DFT results

* Ag₂CuAsSe₄ [I4̄, tetragonal]: r2SCAN+rVV10 electrons per atom (filled shells, Ag 4d) 9.8, band centre from the Fermi level (filled shells, Ag 4d) -3.84 eV, electrons per atom (filled shells, Cu 3d) 9.7, band centre from the Fermi level (filled shells, Cu 3d) -2.30 eV, electrons per atom (filled shells, As 4s) 1.6, band centre from the Fermi level (filled shells, As 4s) -12.76 eV
* Co3(C4O4)2(OH)2 [C2/m]: r2SCAN mean electron effective mass 12.00 electron masses
* Y₂Ir₂Zn [C2/c, monoclinic]: r2SCAN reflectance (450 nm) 47 %, reflectance (550 nm) 48 %, reflectance (633 nm) 52 %, reflectance (650 nm) 52 %
* Mg₂CdPuO₆ [R3, rhombohedral]: r2SCAN shifted to the HSE06 gap calculated onset above band gap 0.02 eV, onset of direct absorption at 10 per μm 3.88 eV, direct absorption at 589 nm 0.00 per μm, efficiency of an ideal solar cell 0.5 μm thick by direct absorption 7.7 %
* Sc4PdPt5 [C2/m]: r2SCAN resistivity times mean free path along worst axis 22.0 ×10⁻¹⁶ Ω m²
* Cs₃MoF₈ [Cmc2₁, orthorhombic]: r2SCAN+U mean Bader charge (Cs) 0.93 e, mean Bader charge (Mo) 2.98 e, mean Bader charge (F) -0.72 e
* AgFeBrCl₃ [P1, triclinic]: r2SCAN+U+rVV10 formation energy -0.79 eV per atom
* CaY4Mg5 [P4/mmm]: r2SCAN formation energy -0.11 eV per atom